Computed values

Q: What does r²SCAN give for Y3AgGa2 (P4/mmm)?
A: The mean Bader basin volume V_Bader of Y is 17.2 Å3, the mean Bader basin volume V_Bader of Ag is 29.1 Å3 and the mean Bader basin volume V_Bader of Ga is 29.0 Å3.

Task: estimate the r²SCAN result for MgSnSe2 (R-3m).
Answer: mean Bader basin volume V_Bader of Mg 6.5 Å3, mean Bader basin volume V_Bader of Sn 23.1 Å3 and mean Bader basin volume V_Bader of Se 33.6 Å3

Q: What does r²SCAN+rVV10 give for CuPd3O8 (C2/m)?
A: The mean Bader basin volume V_Bader of Cu is 7.6 Å3, the mean Bader basin volume V_Bader of Pd is 11.1 Å3 and the mean Bader basin volume V_Bader of O is 11.5 Å3.

Q: What does r²SCAN+rVV10 give for Cs5BiH2 (Cmcm)?
A: The mean Bader basin volume V_Bader of Cs is 45.0 Å3, the mean Bader basin volume V_Bader of Bi is 79.4 Å3 and the mean Bader basin volume V_Bader of H is 19.4 Å3.